Computed values

BiAgTe$_{2}$ (R$\bar{3}$m, #166), initially P$\bar{3}$m1 by RPA@r²SCAN (remark: doubtful: it includes the strain energy of another functional's geometry) -> E$_{f}$ -0.1 eV/atom
Ir$_{8}$Hf (I4/mmm, #139) by DFT (PBEsol) -> E$_{f}$ -0.3 eV/atom
Gd$_{2}$S$_{2}$Te (P$\bar{3}$m1, #164) by SOGGA -> E$_{f}$ -1.9 eV/atom
Hf4Zn2Cd5 (P2/m) by hybrid DFT (HSE06) -> E$_{f}$ 0.0 eV/atom
TiHf$_{3}$S$_{2}$Se$_{6}$ (P3m1, #156) by rev-vdW-DF2 -> E$_{f}$ -1.4 eV/atom
In$_{3}$S$_{4}$ (Fd$\bar{3}$m, #227) by DFT-LDA -> E$_{f}$ -0.6 eV/atom
CoRh (C2/m, #12) by DFT (PBEsol) -> E$_{f}$ 0.1 eV/atom
In$_{2}$KTlO$_{2}$ (Cm, #8) by LAK (remark: doubtful: it includes the strain energy of another functional's geometry) -> E$_{f}$ -1.1 eV/atom
Sn2ZrS4Te2 (P-3m1) by rev-vdW-DF2 -> E$_{f}$ -0.7 eV/atom
Ga$_{3}$Ni$_{2}$Mn (P4/mmm, #123) by MACE-MPA-0 (machine-learned potential) (remark: not the ground state) -> E$_{f}$ -0.3 eV/atom
Nb$_{2}$CuO$_{6}$ (P4$_{2}$/mnm, #136) by r²SCAN+rVV10 -> E$_{f}$ -2.4 eV/atom
WHf$_{2}$S$_{2}$Se$_{4}$ (P3m1, #156) by PET-OMat-S (machine-learned potential) (remark: doubtful: it includes the strain energy of another functional's geometry) -> E$_{f}$ -1.0 eV/atom